First-principles data

| compound | symmetry | system | functional | remark | result |
|---|---|---|---|---|---|
| HfZrO4 | Pc | F on O's site next to F on O's site, polar orthorhombic phase, Hf and Zr in alternate (001) planes, charge -2, on the O site with 2 Zr at 2.04 to 2.16 Å and 1 Hf at 2.13 Å and the O site with 2 Zr at 2.03 to 2.16 Å and 1 Hf at 2.13 Å, atom: F with 1 Hf at 2.10 Å, 2 Zr at 2.12 to 2.31 Å, 4 O at 2.45 to 2.72 Å and 1 F at 2.53 Å, part of the defect | HSE06 ΔSCF on r2SCAN geometries | such values missed their lab check, which had only other elements | ΔEB(F 1s) relative to F_O (q = +1) -0.69 eV |
| isolated system of one neutral phosphorus atom and one neutral tin atom | - | lowest electronic state found, spin-unrestricted | scalar-relativistic r2SCAN | - | number of excess majority-spin electrons at a distance of 1.2 Å 1; number of excess majority-spin electrons at a distance of 1.3 Å 1; number of excess majority-spin electrons at a distance of 1.4 Å 1; number of excess majority-spin electrons at a distance of 1.5 Å 1; number of excess majority-spin electrons at a distance of 1.6 Å 1; number of excess majority-spin electrons at a distance of 1.8 Å 1 |
| reaction Al(N(CH3)2)(iPr-amd)* → Al(iPr-amd)* + N(CH3)2* on Al/Co-terminated CoAl(110) | - | iPr-amd: N,N'-diisopropylacetamidinate | rev-vdW-DF2 | this method puts whole depositions too far uphill | reaction energy at infinite separation of the adsorbed species 0.11 eV |
| zircon-type hafnium(IV) silicate | - | Na_i diffusion, path: the lowest for long-range travel along one line, charge +1 | HSE | not checked against measurements | migration energy barrier 0.16 eV; migration volume ΔVm = ∂Em/∂P 0.6 Å^3; strain derivative of the migration barrier for biaxial strain in the (001) plane (tensile positive) -26 meV/%; strain coefficient of the migration energy under uniaxial tension along [100] -12 meV/% |
| indium gallium zinc oxide | P2/m | fluorine-for-oxygen substitution (FO), Ga and Zn ordered in rows, charge +1, on the O site with 1 Zn at 1.98 Å and 3 In at 2.15 to 2.17 Å, atom: In with 5 O at 2.12 to 2.21 Å and 1 F at 2.31 Å, 2.3 Å from the defect | r²SCAN | - | QTAIM atomic charge of In in the ground state 1.95 e; shift in the QTAIM atomic charge of In from its value in the defect-free crystal 0.01 e |
| the reaction SiHCH2CHCH2* → CH2CHCH2* + SiH* on Co/Si-terminated CoSi(100) | - | - | harmonic transition-state theory on RPBE//rev-vdW-DF2 | - | log10 of the forward rate constant in s⁻¹ at 200 °C 0.9; log10 of the forward rate constant in s⁻¹ at 300 °C 3.0; log10 of the forward rate constant in s⁻¹ at 400 °C 4.5; base-10 logarithm of the per-site reverse rate constant in s⁻¹ at 300 °C and unit coverages 5.0 |
| zinc blende AlN co-doped with 8.33% Ca and 8.33% Ti on the cation sites | - | stress-free, one quasi-random Al40Ca4Ti4N48 cell | r2SCAN+rVV10 | - | ECN of N 3.8; mean bond length around N 1.907 Å |
| β-Si3N4(0001) with 6.0 NH2 and 6.0 NH per nm², after Cl-for-NH2 exchange at 2.0 per nm² | - | 1.50 nm² cell | r2SCAN+rVV10 | - | mean net atomic charge (Bader) of added Cl with 1 Si neighbours -0.81 e; average Cl–Si bond length of added Cl bonded to 1 Si 2.103 Å |